With DFT-LDA, we obtain for Ni4GeSi3 in R3 a V/N of 11.3 Å3/atom.
With r²SCAN, we obtain for TiRuIrAl in P4mm a V/N of 14.0 Å3/atom.